bare (110) face of molybdenum, reaction MoCl5 → MoCl4* + Cl* at a full inhibitor layer of imidazole (bound by imidazole → C3H3N2* + ½ H2; 5.9 per nm²), less one molecule per cell,, 1.54 nm² slab cell, gas phase at 10 Pa / transition-state theory on optB88-vdW//r²SCAN+rVV10 (remark: not checked against measurements; each molecule is taken to wait as the bound ion; the adsorbed precursor is ionized, so this holds only at about one per cell; with estimated vibrations) / base-10 logarithm of the per-site forward rate in s⁻¹ at 400 °C, assuming no reverse reaction 4.1
non-crystalline Al2O3 with 7.2 surface OH groups per square nanometer, reaction CF3COOH → C2O2F3* + H*, 1.11 nm² slab cell, gas phase at 10 Pa / transition-state theory on optB88-vdW//r²SCAN+rVV10 (remark: r2SCAN+rVV10 missed its lab check on sticking probabilities; no saddle was found; one patch of a glass that a learned potential made; the slab has a lower form) / base-10 logarithm of the per-site forward rate in s⁻¹ at 250 °C, assuming no reverse reaction 4.3
bare TiN(100) surface, reaction MeSO3H → O3SMe* + H* (by O-H scission, with the H going to the surface's N; MeSO3H = methanesulfonic acid), 1.16 nm² slab cell, gas phase at 10 Pa / transition-state theory on rev-vdW-DF2//r²SCAN+rVV10 (remark: this method missed its lab check on sticking probabilities; no saddle was found) / base-10 logarithm of the per-site forward rate in s⁻¹ at 250 °C, assuming no reverse reaction 4.4
bare (0001) face of cobalt, reaction [C2H3O2]* + MoO2Cl2 → Cl* + [C2H3O2]MoO2Cl* at a full inhibitor layer of acetic acid (bound by AcOH → C2H3O2* + ½ H2; 6.8 per nm²), 1.47 nm² slab cell, gas phase at 10 Pa / transition-state theory on r²SCAN+rVV10 (remark: not checked against measurements; no saddle was found; the adsorbed precursor is ionized, so this holds only at about one per cell; the products lie above the transition state; with estimated vibrations) / base-10 logarithm of the per-site forward rate in s⁻¹ at 400 °C, assuming no reverse reaction 2.9